First-principles data

isolated slab with 6 metal-atom layers built from bulk ferroelectric Pca21 ZrO2 in the (111) orientation, polarization along c, 1 OH⁻ added on the face P points toward and 1 H⁺ on the face it points away from, 2 Y replacing Zr with 1 O vacancy per 46 Å² cell, dopants in the first cation layer of the face P points toward; r2SCAN+rVV10 (remark: this method missed its lab check; includes a lasting rearrangement of the host); segregation energy relative to the middle of the film (negative = favorable): -1.032 eV per Y
slab model of the tetragonal Hf0.5Zr0.5O2 (101) surface (P42/nmc, free-standing, 6 cation layers), indexed on a 3.6 × 3.6 × 5.2 Å cell, Hf and Zr in alternate planes, 1×2 cell, bare, doped with 2 Y for Hf and 1 O vacancy per 90 Å² cell, dopants in the outermost cation layer at the face with the lower vacuum level before doping; PBEsol on r2SCAN+rVV10 geometries (remark: the same calculation in r2SCAN+rVV10 missed its lab check; the doped film is only metastable); segregation energy relative to the middle of the film (negative = favorable): -0.738 eV per Y